Calculated properties

* BN [F-43m], interstitial Cr, in the lowest form on its migration path: r2SCAN (remark: not checked against measurements) relaxation volume (charge +2, Fermi level at the valence band top) 17.3 Å³, relaxation volume (charge +2, Fermi level at the conduction band bottom) 18.3 Å³